compound & symmetry & system & method & remark & result \\
\hline
La2ZrScGe2 & Immm & - & PET-OMAD-S (machine-learned potential) & - & wavenumber of the lowest-lying optical phonon at the Brillouin zone centre (negative if imaginary) 84.68 cm^-1 \\
Zn$_{3}$MgCd$_{2}$O$_{6}$ & P1 & - & DFT-PBEsol & - & wavenumber of the lowest-lying optical phonon at the Brillouin zone centre (negative if imaginary) 65.23 cm^-1 \\
A-type Y$_{2}$O$_{3}$ & - & - & DFT-PBEsol & - & wavenumber of the lowest-lying optical phonon at the Brillouin zone centre (negative if imaginary) 140.2 cm^-1 \\
SrPdP & P-6m2 & - & AM05 & - & wavenumber of the lowest-lying optical phonon at the Brillouin zone centre (negative if imaginary) 114.3 cm^-1 \\
InZn$_{2}$Ca & P4/mmm & on the lattice of CaAu2In & PET-OMAD-S (machine-learned potential) & - & wavenumber of the lowest-lying optical phonon at the Brillouin zone centre (negative if imaginary) 37.37 cm^-1 \\
LN-type SnZnO$_{3}$ & - & - & r2SCAN+D3(BJ) & - & wavenumber of the lowest-lying optical phonon at the Brillouin zone centre (negative if imaginary) 113.1 cm^-1; orientationally averaged electronic relative permittivity ε$_{r}$,∞ 4.295; long-wavelength index of refraction (isotropic average) 2.072 \\
In3SbTe2 & Immm & at 1.5 GPa & DFT-r2SCAN & - & wavenumber of the lowest-lying optical phonon at the Brillouin zone centre (negative if imaginary) 49.86 cm^-1 \\
Ti$_{3}$N$_{2}$O$_{3}$ & Cmcm & - & DFT-PBEsol & - & wavenumber of the lowest-lying optical phonon at the Brillouin zone centre (negative if imaginary) 128.0 cm^-1; mean κ$_{lat}$ (T = 300 K) 9.503 W/(m·K); κ$_{l}$,avg (300 K, no isotope scattering) 9.533 W/(m·K) \\
MgYAu2Cd2 & P-3m1 & +1.5% biaxial strain in the (0001) plane & HSE12 & - & wavenumber of the lowest-lying optical phonon at the Brillouin zone centre (negative if imaginary) 47.24 cm^-1 \\
AgSbS & Pmn2$_{1}$ & on the lattice of CuSbS & DFT-PBEsol & - & wavenumber of the lowest-lying optical phonon at the Brillouin zone centre (negative if imaginary) -28.48 cm^-1 \\
V$_{2}$Ag$_{2}$MgBaO$_{8}$ & P$\bar{3}$ & - & PET-OMAD-S (machine-learned potential) & - & wavenumber of the lowest-lying optical phonon at the Brillouin zone centre (negative if imaginary) 25.68 cm^-1 \\
ZrTa$_{2}$Si$_{6}$ & C222 & - & DFT-PBEsol & - & wavenumber of the lowest-lying optical phonon at the Brillouin zone centre (negative if imaginary) 97.85 cm^-1; λ 0.246; electron mean free path (EMFP) at 300 K 17.33 nm \\
VAs$_{2}$ & P6$_{4}$22 & - & PET-OMat-S (machine-learned potential) & - & wavenumber of the lowest-lying optical phonon at the Brillouin zone centre (negative if imaginary) 15.14 cm^-1 \\
Mo$_{3}$NbZr$_{2}$ & R$\bar{3}$m & - & DFT-PBEsol & - & wavenumber of the lowest-lying optical phonon at the Brillouin zone centre (negative if imaginary) 158.3 cm^-1; e-ph resistivity at 300 K (I ∥ ab) 14.63 uOhm cm; c-axis resistivity due to electron-phonon scattering at 300 K 17.88 uOhm cm; λ 0.313; electron mean free path (EMFP) at 300 K 8.231 nm \\
YZrAs2 & R-3m & - & DFT-HSE06 & - & wavenumber of the lowest-lying optical phonon at the Brillouin zone centre (negative if imaginary) 137.2 cm^-1 \\
Sr$_{2}$Sb$_{2}$O$_{5}$ & C2/m & - & HISS & - & wavenumber of the lowest-lying optical phonon at the Brillouin zone centre (negative if imaginary) 42.17 cm^-1 \\
GaZnBa & P$\bar{6}$m2 & - & WC & - & wavenumber of the lowest-lying optical phonon at the Brillouin zone centre (negative if imaginary) 76.63 cm^-1 \\
Sb$_{2}$Se$_{2}$Te & R3m & -2% uniaxial strain along [0001] & rVV10 & - & wavenumber of the lowest-lying optical phonon at the Brillouin zone centre (negative if imaginary) 45.55 cm^-1 \\
Ta2WB2 & P4/mbm & - & DFT-PBEsol & - & wavenumber of the lowest-lying optical phonon at the Brillouin zone centre (negative if imaginary) 133.1 cm^-1; e-ph resistivity at 300 K (I ∥ ab) 22.91 uOhm cm; c-axis resistivity due to electron-phonon scattering at 300 K 14.15 uOhm cm; λ 0.193; electron mean free path (EMFP) at 300 K 13.34 nm \\
Zn$_{2}$Au$_{2}$LaB & P4/mmm & - & MACE-MPA-0 (machine-learned potential) & - & wavenumber of the lowest-lying optical phonon at the Brillouin zone centre (negative if imaginary) -49.72 cm^-1 \\
Sn$_{3}$Ge$_{2}$C & I$\bar{4}$m2 & +2% uniaxial strain along [001], other dimensions held & DFT-PBEsol & - & wavenumber of the lowest-lying optical phonon at the Brillouin zone centre (negative if imaginary) 45.99 cm^-1 \\
Al$_{2}$CuNi & P$\bar{6}$m2 & - & EAM (force field) & doubtful: it relaxed to a cell whose proportions differ from the given one's by over 8% & wavenumber of the lowest-lying optical phonon at the Brillouin zone centre (negative if imaginary) 65.96 cm^-1 \\
Ga$_{2}$CS & I$\bar{4}$2d & - & DFT-r2SCAN & - & wavenumber of the lowest-lying optical phonon at the Brillouin zone centre (negative if imaginary) 117.4 cm^-1; orientationally averaged electronic relative permittivity ε$_{r}$,∞ 7.265; long-wavelength index of refraction (isotropic average) 2.695; birefringence (n$_{e}$ − n$_{o}$) -0.094 \\
Pt$_{2}$PdCoN & P4/mmm & on the lattice of CoPdNi2N & MACE-MPA-0 (machine-learned potential) & - & wavenumber of the lowest-lying optical phonon at the Brillouin zone centre (negative if imaginary) -119.0 cm^-1 \\